{"formula": "amorphous Si88H12 at 2.167 g/cm³", "xc": "r²SCAN+rVV10", "remark": "a learned potential made the glass", "k_min(300 K) in the Cahill-Pohl model [W/mK]": 1.0, "high-temperature limit of the Cahill-Pohl minimum thermal conductivity [W/mK]": 1.2, "longitudinal acoustic (LA) sound velocity vLA [km s⁻¹]": 7.35, "shear wave velocity [km s⁻¹]": 4.31}
{"formula": "amorphous aluminum silicon oxide (Al0.74Si0.26O1.63)", "xc": "r²SCAN+rVV10", "remark": "a learned potential made the glass", "k_min(300 K) in the Cahill-Pohl model [W/mK]": 1.3, "high-temperature limit of the Cahill-Pohl minimum thermal conductivity [W/mK]": 1.7, "longitudinal acoustic (LA) sound velocity vLA [km s⁻¹]": 7.34, "shear wave velocity [km s⁻¹]": 4.13}
{"formula": "amorphous Co73Ta17Cu10", "xc": "r2SCAN", "remark": "a learned potential made the glass; some cells are partly ordered", "harmonic phonon specific heat at 500 K [J/g·K]": 0.303, "harmonic phonon specific heat at 600 K [J/g·K]": 0.306}
{"formula": "a-Ge-Se-In (31 at.% Se and 20 at.% In, balance Ge)", "xc": "r²SCAN+rVV10", "remark": "a learned potential made the glass; this method failed its lab check; its conductivities tend to be low", "thermal conductivity at 300 K from Allen-Feldman theory [W/mK]": 0.244, "coefficient of thermal diffusivity at 300 K [mm²/s]": 0.158}
{"formula": "amorphous zirconium aluminum tantalum oxide (Zr0.47Al0.29Ta0.24O1.975)", "xc": "r²SCAN+rVV10", "remark": "a learned potential made the glass", "harmonic phonon specific heat at 100 K [J/g·K]": 0.157, "harmonic phonon specific heat at 150 K [J/g·K]": 0.250, "harmonic phonon specific heat at 200 K [J/g·K]": 0.325, "harmonic phonon specific heat at 250 K [J/g·K]": 0.382, "harmonic phonon specific heat at 300 K [J/g·K]": 0.425, "harmonic phonon specific heat at 400 K [J/g·K]": 0.482}
{"formula": "amorphous C75B20Si5 at 2.945 g/cm³", "xc": "r²SCAN+rVV10", "remark": "a learned potential made the glass; this method failed its lab check; its conductivities tend to be low", "harmonic (Allen-Feldman) thermal conductivity at 100 K [W/mK]": 0.440, "harmonic (Allen-Feldman) thermal conductivity at 150 K [W/mK]": 0.823, "harmonic (Allen-Feldman) thermal conductivity at 200 K [W/mK]": 1.20, "harmonic (Allen-Feldman) thermal conductivity at 250 K [W/mK]": 1.54, "harmonic (Allen-Feldman) thermal conductivity at 400 K [W/mK]": 2.24, "harmonic (Allen-Feldman) thermal conductivity at 500 K [W/mK]": 2.50}
{"formula": "amorphous hafnium silicon aluminum oxide (Hf0.44Si0.35Al0.21O1.895)", "xc": "r²SCAN+rVV10", "remark": "a learned potential made the glass; this method failed its lab check; its conductivities tend to be low", "harmonic (Allen-Feldman) thermal conductivity at 600 K [W/mK]": 0.846}
{"formula": "a-SiN0.316 (mass density 2.488 g cm⁻³)", "xc": "r²SCAN+rVV10", "remark": "a learned potential made the glass", "E-modulus [GPa]": 140.767, "average coordination number": 3.750, "average bond distance [angstrom]": 2.136, "energy of formation ΔEf [eV/atom]": -0.217, "pressure P [GPa]": -1.493}